LAK on r2SCAN geometries gives a Zn atom (bonded to 4 O; 3.39 Å from the defect) at an O vacancy holding one H (charge +1; as H on metal; the missing O was bonded to 3 In and 1 Zn; nearest metals In at 1.9 Å, In at 2.5 Å, Zn at 2.6 Å, In at 2.7 Å and In at 3.3 Å) in amorphous 2:1:1 indium-gallium-zinc oxide (remark: such values missed their lab check; a learned potential made the glass; includes a lasting rearrangement of the glass) a QCC C_Q for Zn-67 of 10.1 MHz. HSE06 on r2SCAN geometries gives a Zn atom (bonded to 5 O; 3.39 Å from the defect) at an O vacancy holding one H (charge +1; as H on metal; the missing O was bonded to 2 In, 1 Ga and 1 Zn; nearest metals Ga at 1.8 Å, Zn at 2.2 Å, In at 2.6 Å, In at 2.8 Å and Ga at 3.3 Å) in amorphous InGaZnO4 (cooled at 270 K/ps) (remark: such values missed their lab check; a learned potential made the glass) a QCC C_Q for Zn-67 of 12.6 MHz.